First-principles data

| compound | symmetry | functional | MLIP-relaxed energy of the most stable alternative polymorph from a structure search relative to the MLIP-relaxed crystal [meV/atom] |
|---|---|---|---|
| α-SrSi2 | - | a learned potential | 1 |
| K2FeP2 | Ibam, no. 72 | a learned potential | -17 |
| LuSbO4 | P2/c | a learned potential | -18 |